According to r²SCAN, a Zn atom (neighbours O at 1.90, 1.96 and 1.98 Å; nearest metal Zn at 2.69 Å; 1.9 Å from the defect) at an O vacancy holding one H (charge 0; as H on metal; the missing O was bonded to 1 Ga and 3 Zn; nearest metals Zn at 1.5 Å, Zn at 1.9 Å, Zn at 2.3 Å, Ga at 2.5 Å and In at 3.6 Å) in amorphous InGaZnO_x (In/Ga/Zn molar ratio 1/3/6) (remark: not checked against measurements; a learned potential made the glass; it may ionize in a larger cell; the isotropic part lacks core polarization; this form is never the stable one in HSE06) has an a_iso(⁶⁷Zn) of 237 MHz, a smallest-magnitude principal value of the ⁶⁷Zn hyperfine tensor of 224 MHz, a principal value of A(⁶⁷Zn) with the second-largest magnitude of 228 MHz and a principal value of A(⁶⁷Zn) with the largest magnitude of 260 MHz. According to r2SCAN+rVV10, a gain peak (mostly the O-H stretch of OH bonded to Ge) in the infrared difference spectrum (after less before, reacting groups only, field normal to the surface, 20 cm-1 line width) of the step H2O(g) → OH* + H* (at neighbouring atoms of two dimers in one row (bare Ge and bare Ge)) on adsorbate-free Si(001)-(2x1) (2.4 nm² cell) (remark: the product may have lower forms) has a harmonic frequency ω of 3776 cm-1. According to LDA, perovskite BaTiO3 with 1 In and 1 Ta both substituting for Ti per 8 formula units (lowest arrangement found, stress-free, space group Cm, pseudocubic axes a ≤ b ≤ c, single domain at 0 K and fixed strain) (remark: the same calculation in r2SCAN+rVV10 missed its lab check; the cell is polar, so this may be a frozen ferroelectric's response) has a mean static relative permittivity of 61.4, a static dielectric constant along a of 75.2, a static permittivity εb of 75.2 and a static permittivity εc of 33.9. At the transition-state theory on RPBE with r2SCAN+rVV10's prefactor level, a single B adatom on W(110) (remark: the same calculation in r2SCAN+rVV10 missed its lab check on barriers) shows an adatom hop rate per path along the easy diffusion direction at 25 °C of 9.6e-07 s⁻¹, an adatom hop rate per path along the easy diffusion direction at 100 °C of 0.0061 s⁻¹, an adatom hop rate per path along the easy diffusion direction at 250 °C of 130 s⁻¹ and an adatom hop rate per path along the easy diffusion direction at 400 °C of 33000 s⁻¹.